r²SCAN+rVV10 predicts that C6H15Cl3N3P3 (space group P-1, triclinic) has a ΔHf of -0.3 eV/atom.

r²SCAN+rVV10 gives C28H16N10NiS4 (space group I-4) a ΔHf of 0.1 eV/atom.